| Formula | Space group | System | Method | Remark | Result |
|---|---|---|---|---|---|
| HfWSe4 | P2/m | - | r2SCAN+rVV10 | - | near-Fermi-level density of states (DOS, window half-width ≈ 0.2 eV) 0.512 states/eV per atom |
| Cu7PtAu | Imm2 | +1.6% biaxial strain in the (100) plane | r²SCAN | - | near-Fermi-level density of states (DOS, window half-width ≈ 0.2 eV) 0.317 states/eV per atom; energy difference ΔE with respect to the unstrained lattice 4.255 meV atom⁻¹; mean in-plane stress (negative in compression) 3.677 GPa |
| orthorhombic BaNiSn2 | Cmcm, no. 63 | - | DFT-LDA | - | near-Fermi-level density of states (DOS, window half-width ≈ 0.2 eV) 0.585 states/eV per atom |
| tetragonal CaIn2Ir2 | I4/mmm, no. 139 | - | GGA-PBEsol | - | near-Fermi-level density of states (DOS, window half-width ≈ 0.2 eV) 0.443 states/eV per atom |
| tetragonal InLuSn2 | P4/nmm, no. 129 | [110], [001] shear strain component = +4.5% | optB86b-vdW | - | near-Fermi-level density of states (DOS, window half-width ≈ 0.2 eV) 0.475 states/eV per atom |
| tetragonal CoHf5Os4 | P4/mmm, no. 123 | - | r²SCAN | - | near-Fermi-level density of states (DOS, window half-width ≈ 0.2 eV) 0.315 states/eV per atom |
| tetragonal Al4IrRh3 | P4/mmm, no. 123 | +2% biaxial strain in (110), no Poisson relaxation | r²SCAN | - | near-Fermi-level density of states (DOS, window half-width ≈ 0.2 eV) 0.303 states/eV per atom; energy difference ΔE with respect to the unstrained lattice 16.30 meV atom⁻¹; mean in-plane stress (negative in compression) 9.363 GPa |
| cubic Au4PtY | F-43m, no. 216 | - | LDA (VWN) | - | near-Fermi-level density of states (DOS, window half-width ≈ 0.2 eV) 0.550 states/eV per atom |
| hexagonal AsCHf2 | P63/mmc, no. 194 | - | GGA-PBEsol | - | near-Fermi-level density of states (DOS, window half-width ≈ 0.2 eV) 0.567 states/eV per atom; G_VRH 98.29 GPa; isotropic Young's modulus in the Voigt–Reuss–Hill (VRH) scheme 249.7 GPa; c11 258.9 GPa; c12 115.5 GPa; c13 145.5 GPa |
| orthorhombic CoIr4Ru3 | Amm2, no. 38 | - | MS-PBEl | doubtful: the cells may be in different spin or electronic states, so their differences needn't come from the stated change | near-Fermi-level density of states (DOS, window half-width ≈ 0.2 eV) 1.007 states/eV per atom |
| rhombohedral AsBa2GaPd6 | R-3m, no. 166 | under uniaxial strain of -1.5% in the [0001] direction, other dimensions fixed | GGA-PBEsol | doubtful: the average over energy may be far from the value at the Fermi level itself, and can even change the other way | near-Fermi-level density of states (DOS, window half-width ≈ 0.2 eV) 0.310 states/eV per atom |
| WCo2Ni | P4/mmm | +2.4% uniaxial strain along [001] | HSE | doubtful: the average over energy may be far from the value at the Fermi level itself, and can even change the other way | near-Fermi-level density of states (DOS, window half-width ≈ 0.2 eV) 0.274 states/eV per atom |
| tetragonal Pt5RuZn4 | P4/mmm, no. 123 | - | r²SCAN | - | near-Fermi-level density of states (DOS, window half-width ≈ 0.2 eV) 0.495 states/eV per atom |
| tetragonal AlMg2O4 | I4/mmm, no. 139 | - | optPBE-vdW | - | near-Fermi-level density of states (DOS, window half-width ≈ 0.2 eV) 0.606 states/eV per atom |
| tetragonal IrRh2Sc | P4/mmm, no. 123 | - | LAK | - | near-Fermi-level density of states (DOS, window half-width ≈ 0.2 eV) 0.888 states/eV per atom; Fermi velocity averaged over the Fermi surface 4.147 10⁵ m/s |
| hexagonal FeGeRe | P63/mmc, no. 194 | lattice parameters set to MnFeGe values | GGA-PBEsol | - | near-Fermi-level density of states (DOS, window half-width ≈ 0.2 eV) 1.158 states/eV per atom; largest local magnetic moment (spin contribution) 0.000 μ_B |
| MAX-phase InNZr2 | - | uniaxially strained by -1% along [0001] | r²SCAN | - | near-Fermi-level density of states (DOS, window half-width ≈ 0.2 eV) 0.406 states/eV per atom; energy difference ΔE with respect to the unstrained lattice 0.877 meV atom⁻¹; uniaxial tensile stress (negative in compression) -1.770 GPa |
| rhombohedral C3Ge3Si4 | R3m, no. 160 | uniaxially strained by +3% along [11-20] | r²SCAN | - | near-Fermi-level density of states (DOS, window half-width ≈ 0.2 eV) 0.112 states/eV per atom; energy difference ΔE with respect to the unstrained lattice 6.145 meV atom⁻¹; uniaxial tensile stress (negative in compression) 4.672 GPa |
| tetragonal CoPdPtSi3 | P4mm, no. 99 | - | GGA-PBEsol | - | near-Fermi-level density of states (DOS, window half-width ≈ 0.2 eV) 0.516 states/eV per atom |
| In4SeS | Amm2 | - | WC | - | near-Fermi-level density of states (DOS, window half-width ≈ 0.2 eV) 0.266 states/eV per atom |
| trigonal Nb2S4Se2W | P3m1, no. 156 | under biaxial strain of +3% in the (0001) plane | rev-vdW-DF2 | - | near-Fermi-level density of states (DOS, window half-width ≈ 0.2 eV) 0.710 states/eV per atom; energy difference ΔE with respect to the unstrained lattice 23.62 meV atom⁻¹; mean in-plane stress (negative in compression) 6.016 GPa |
| Ti2Co3Ir | R-3m | +3.38% shear strain between [11-20] and [0001] | TM | - | near-Fermi-level density of states (DOS, window half-width ≈ 0.2 eV) 1.398 states/eV per atom |
| hexagonal CMgMoTi | P63mc, no. 186 | lattice parameters set to TiMoInC values | mTASK | - | near-Fermi-level density of states (DOS, window half-width ≈ 0.2 eV) 0.608 states/eV per atom |
| ZrTi2V6 | C2/m | at 10 GPa | BLYP | - | near-Fermi-level density of states (DOS, window half-width ≈ 0.2 eV) 1.523 states/eV per atom |